Simulation summary

According to RPBE//rev-vdW-DF2, the reaction CoH(PF3)4* → CoH(PF3)3* + PF3* on Co/Si-terminated CoSi(100) precovered with 5.1 CH3 per nm² (1.56 nm² cell) (remark: only an estimate, as no saddle converged) has a transition-state energy referenced to the vapour-phase reactant of 3.47 eV.
According to RPBE//rev-vdW-DF2, the reaction Rh(hfac)(CO)2* → Rh(CO)2* + hfac* on Rh(111) precovered with 10.2 Si per nm² (1.57 nm² cell, hfac: hexafluoroacetylacetonate) has a transition-state energy referenced to the vapour-phase reactant of -0.89 eV.